Computed values

At the HSE06 hybrid DFT level, rhombohedral CsPbF₃ shows a calculated E_g^dir of 4.77 eV.